Calculated properties

hydroxylated (101) face of α-cristobalite SiO2 with 4.9 OH nm⁻² present as single silanols, band of the Si-O stretch of OH bonded to Si (one mode per cell) at the reacting site after the step La-O-H* + Hf(NMe2)4 → La-O-Hf(NMe2)3* + HNMe2 (earlier: LaCp3 binds at O-H and loses Cp as CpH, then H2O replaces the grafted group's Cp with OH, releasing CpH (twice)), simulation cell of 1.6 nm²
functional: GGA-PBEsol
remark: not checked against measurements; another conformer than in r2SCAN+rVV10; other bonds also changed, which the equation doesn't show; the product may have lower forms
IR intensity per cell with the field normal to the surface: 13 km/mol